{"compound": "bare rhodium (111) substrate", "system": "band of the rock of CH3 bonded to C (mixed with the twist of CH2 bonded to C and Zn; the 3rd highest in wavenumber of 4 such; 3 modes per cell) at the reacting site after the step ZnEt2 → ZnEt* + Et*, cell area 1.0 nm²", "method": "rev-vdW-DF2", "remark": "not checked against measurements; the product may have lower forms", "IR intensity per cell from the dynamic dipole normal to the surface [km/mol]": 0.9}
{"compound": "GaSe-type In2SSe bilayer (upper layer Se-In-In-S, lower layer S-In-In-Se, from the bottom) sliding from AbbA BccB to AbbA CaaC stacking", "system": "stacking written from the bottom layer up, anion sites capitalized", "method": "r2SCAN+rVV10", "remark": "this method missed its lab check", "shear domain-wall width w from the Frenkel-Kontorova (FK) model [nm]": 3.78}
{"compound": "the reaction Al(C2H5)(Cp)* → Al(Cp)* + C2H5* on Al/Cu-terminated θ-CuAl2(101)", "method": "r2SCAN+rVV10//rev-vdW-DF2", "remark": "this method puts whole depositions too far uphill", "reaction energy with each species adsorbed separately [eV]": -0.14}
{"compound": "the reaction Ni(cyclo[C(CHCH3)CHCHCHCH])* → Ni* + cyclo[C(CHCH3)CHCHCHCH]* on Al-terminated Ni2Al3(10-11)", "method": "rev-vdW-DF2", "remark": "this method puts whole depositions too far uphill", "reaction energy with each species adsorbed separately [eV]": 0.60}
{"compound": "ZnTe (F-43m) with Br replacing 3.12% of the Te atoms (5.6×10²⁰ cm⁻³)", "system": "periodic impurity array (q = 0), undoped r2SCAN+rVV10 latt. params., w/o SOC", "method": "TASK on r2SCAN geometries", "remark": "not checked against measurements", "εF − εc for rigid undoped-host bands at matched electron concentration [eV]": 0.473, "Fermi-level density of states N(EF) for the same number of electrons in rigid host bands [per eV per cm³]": 3.8e+21}
{"compound": "amorphous Ga-Zn oxide (Ga:Zn = 1:1)", "system": "O atom (bonded to 2 Ga and 1 Zn; 2.71 Å from the defect) at an O vacancy holding one H (charge -1; as H on metal; the missing O was bonded to 2 Ga and 1 Zn; nearest metals Ga at 1.2 Å, Ga at 1.7 Å, Zn at 2.7 Å, Ga at 3.5 Å and Zn at 3.6 Å)", "method": "LAK on r2SCAN geometries", "remark": "such values missed their lab check; a learned potential made the glass; metals trap two of the electrons", "¹⁷O quadrupole coupling constant (C_Q) [MHz]": 5.12}
{"compound": "interstitial H in a stack of monoclinic HfO2(010) between Mo(110) electrodes", "system": "3.5 Å from the electrode's outer plane at interface 1, in the monoclinic HfO2, 9.4×10¹³ per cm²", "method": "hybrid DFT (HSE06)", "remark": "one site in one model; the defect moves or rebonds away from this site", "change in the electrode's Bader electron count caused by the defect": -0.80, "nearest-neighbor distance of the H atom, to Hf [angstrom]": 2.170, "Bader charge on H [e]": -0.64}
{"compound": "H-covered (000-1) surface of InN", "system": "reaction InCH3(g) + H* → InH(CH3)* (insertion in a surface bond) at a surface N atom, fractional H surface coverage 0.75, slab supercell with 1.30 nm² surface area per side", "method": "rev-vdW-DF2//r2SCAN+rVV10", "remark": "not checked against measurements", "energy of adsorption before reaction, with negative values for bound states [eV]": -1.25, "ΔE_rxn from the separated reactants to the product [eV]": -0.55}
{"compound": "iridium monosilicide", "space_group": "Pnma", "system": "La diffusing by the vacancy mechanism, Si-site species + V_Si pair, cell setting with b < a < c", "method": "PBEsol on r2SCAN geometries", "remark": "the same calculation in r2SCAN missed its lab check; may not be converged with the cell's size; an upper bound", "Q at fixed vacancy concentration [eV]": -0.29}
{"compound": "amorphous In-Zn oxide (In:Zn = 1:5)", "system": "O atom (bonded to 4 Zn at 1.93 to 2.05 Å), defect-free, quenched sample 6", "method": "r2SCAN with semicore states", "remark": "such values missed their lab check; a learned potential made the glass", "¹⁷O quadrupole coupling constant (C_Q) [MHz]": 2.46}
{"compound": "C(001)-(2×1):H", "system": "neutral S atom on C's site, 1.01 nm² surface cell", "method": "r2SCAN+rVV10", "remark": "a carrier lies partly on the slab's underside; its electronic state is in doubt", "Bader charge of the S atom (in the fourth atomic layer (under a dimer row)) [e]": 0.69, "Bader charge of S in the sixth atomic layer [e]": 0.59, "Bader charge of the S atom (in the ninth atomic layer) [e]": 0.52}
{"compound": "α-cristobalite SiO2(101) with 4.9 single silanols per nm²", "system": "etch step (*O)TiF3 + HF(g) + H2O(g) → *OH + H2O(g) + TiF4(g) (HF breaking the last Ti-O back bond, with H2O as the proton's relay; once the site has reacted with 2 HF; Ti in place of the reacting Si atom; the site also has a dative bond to *OH), 1.63 nm² cell", "method": "HSE06-D3(BJ)//r2SCAN+rVV10", "remark": "r2SCAN+rVV10 missed its lab check on barriers; a higher saddle may lie on the way; the saddle covers only a later part of the step", "activation barrier relative to the adsorbed reactants [eV]": 0.78}
{"compound": "gold", "space_group": "Fm-3m", "system": "free-standing (111) nanofilm (thickness 1.19 nm), 5 atomic planes, ordered array of 6.8 O adatoms per nm² on the upper surface", "method": "DFT (r2SCAN)", "remark": "partly reconstructed from the ideal cut; the adsorbed layer is unstable against desorbing as molecules", "optimized spacing between layers 1 and 2, counted from the top surface [angstrom]": 2.648, "optimized spacing between layers 2 and 3, counted from the top surface [angstrom]": 2.389, "optimized spacing between layers 3 and 4, counted from the top surface [angstrom]": 2.368}
{"compound": "gaseous HfCp(NH2)2", "system": "name: diamido(cyclopentadienyl)hafnium", "method": "binary-encounter-Bethe (BEB) theory on G0W0 levels//ωB97X-D3(BJ)", "remark": "not checked against measurements", "8 eV total electron ionisation (EI) cross-section [Å²]": 0.691, "10 eV total electron ionisation (EI) cross-section [Å²]": 1.73, "12 eV total electron ionisation (EI) cross-section [Å²]": 3.38, "15 eV total electron ionisation (EI) cross-section [Å²]": 6.28, "20 eV total electron ionisation (EI) cross-section [Å²]": 11.3, "30 eV total electron ionisation (EI) cross-section [Å²]": 18.0}
{"compound": "isolated In adatom at the A-type step (square microfacet) of Pd(111)", "method": "transition-state theory on r2SCAN+rVV10 with PBEsol's prefactor", "remark": "this method missed its lab check on barriers; the slab's magnetism may be an artefact", "rate constant k(25 °C) per path for terrace hops [s⁻¹]": 3.9e+10}
{"compound": "a-GaZnO (Ga:Zn = 1:5)", "system": "O atom (bonded to 1 Ga and 2 Zn; 3.64 Å from the defect) at interstitial H (charge -1; as H on metal; nearest metals Zn at 1.7 Å, Zn at 1.7 Å, Ga at 2.9 Å, Zn at 3.2 Å and Zn at 3.2 Å)", "method": "DFT (r2SCAN)", "remark": "such values missed their lab check; a learned potential made the glass; usually not the lowest form at this charge", "¹⁷O quadrupole coupling constant (C_Q) [MHz]": 4.73, "EFG tensor asymmetry": 0.02}
{"compound": "gas-phase reaction between Ti(CH3)Cl3 and atomic O yielding Ti(CH2)Cl3 and OH by abstraction", "method": "ωB97M-V//ωB97X-D3(BJ)", "remark": "this method missed its lab check on transition metals' reaction enthalpies", "molar reaction enthalpy ΔrH at T = 298 K [kJ mol⁻¹]": -14.3, "Gibbs free energy of the products relative to the reactants at 100 °C and 1 bar [kJ mol⁻¹]": -32.4, "Gibbs free energy of the products relative to the reactants at 200 °C and 1 bar [kJ mol⁻¹]": -37.1, "Gibbs free energy of the products relative to the reactants at 300 °C and 1 bar [kJ mol⁻¹]": -41.6, "Gibbs free energy of the products relative to the reactants at 400 °C and 1 bar [kJ mol⁻¹]": -46.2}
{"compound": "Mo(OH)Cl4_ads + H_ads → MoCl4_ads + H2O_ads on mixed Mo/Si-terminated tetragonal MoSi2(110)", "method": "harmonic transition-state theory on r2SCAN+rVV10//rev-vdW-DF2", "remark": "the same calculation in rev-vdW-DF2 missed its lab check on barriers; the saddle is only one stage's, and another may be higher; DFT didn't follow the whole path", "log10 of the forward rate constant in site⁻¹ s⁻¹ at 200 °C and unit coverages": -0.2, "log10 of the forward rate constant in site⁻¹ s⁻¹ at 300 °C and unit coverages": 2.0, "log10 of the forward rate constant in site⁻¹ s⁻¹ at 400 °C and unit coverages": 3.6, "log10 of the backward rate constant in site⁻¹ s⁻¹ at 300 °C and unit coverages": 1.8}
{"compound": "NH2N/Ir(100) adsorption system", "method": "rev-vdW-DF2", "closest N(ads)–Ir(surf) contact [angstrom]": 1.95, "adsorbate N–N bond length [angstrom]": 1.30, "nitrogen–hydrogen bond length in the adsorbate [angstrom]": 1.02}
{"compound": "sublimation 1/3 Al3(C5Me5)3H6(s) → AlC10H17(g)", "system": "molecular crystal, orthorhombic Pna2_1, primitive cell with 4 formula units", "method": "r2SCAN-D4//rev-vdW-DF2", "remark": "the same calculation in rev-vdW-DF2 missed its lab check on differences between like compounds", "electronic sublimation energy (no vibrational corrections) [kJ mol⁻¹]": 119.4, "heat of sublimation at 298 K (approximated as static energy − 2RT) [kJ mol⁻¹]": 114.5}
{"compound": "a-InGaO (In:Ga = 1:1)", "system": "Ga atom (with a share of the trapped electrons; neighbours O at 1.87, 2.08 and 2.11 Å; nearest metal In at 2.96 Å; 3.32 Å from the defect) at an O vacancy holding one H (charge -1; as H on metal; the missing O was bonded to 3 In and 1 Ga; nearest metals Ga at 1.9 Å, In at 2.4 Å, In at 2.6 Å, In at 2.7 Å and In at 3.1 Å)", "method": "HSE06 ΔSCF on r2SCAN geometries", "remark": "not checked against measurements; a learned potential made the glass; it may ionize in a larger cell; metals trap two of the electrons, and in HSE06 such forms are almost never as stable as charge +1; includes a lasting rearrangement of the glass; without the cell's charged background, about 0.2 eV higher per unit of positive charge", "core-electron binding energy shift ΔCEBE of Ga 2p from the Ga mean in the defect-free film [eV]": -0.83}
{"compound": "Al-doped tetragonal ZrO2 (P42/nmc) with 12.5% cation-site substitution, 3.12% of O sites vacant for charge compensation, and clustered dopants on neighbouring sites", "system": "variable-cell relaxation to zero stress, Zr28Al4O62 supercell", "method": "r2SCAN+rVV10", "Al effective coordination number": 4.7, "mean bond length of aluminum atoms [angstrom]": 1.849, "Zr effective coordination number": 6.5, "mean bond length of zirconium atoms [angstrom]": 2.142, "O effective coordination number": 3.1, "mean bond length of oxygen atoms [angstrom]": 2.090}
{"compound": "ruthenium", "space_group": "P63/mmc", "system": "pair of substitutional tantalum (replacing ruthenium) and interstitial oxygen atoms, cell with 96 lattice sites, defect–defect distance 2.76 Å, 3 bridging host atoms, O 4-fold coordinated to Ru", "method": "RPBE on rescaled r2SCAN geometries", "remark": "not checked against measurements; may not be converged with the k-mesh", "pair binding energy (positive when binding is favorable) [eV]": -0.028}
{"compound": "ZnSe (F-43m) with P replacing 3.12% of the Se atoms (6.9×10²⁰ cm⁻³)", "system": "neutral dopants in a periodic supercell, lattice constants fixed at the undoped r2SCAN values, -43m site symmetry", "method": "DFT (r2SCAN)", "remark": "not checked against measurements", "mean NN distance dNN of P [angstrom]": 2.305, "magnitude of the P off-centring from the lattice site [angstrom]": 0.00, "average distance from the original host atom to its nearest neighbors before substitution [angstrom]": 2.454}